hexagonal AlNb$_{3}$C$_{2}$ (P6$_{3}$/mmc), neutral Nb vacancy (3-fold site), 48-atom cell, from the pure elements; PBEsol; formation energy 4.07 eV
tetragonal Au$_{2}$Pd (I4/mmm), (001) slab, 12.1 Å film; EAM (force field); surface energy 1.11 J/m2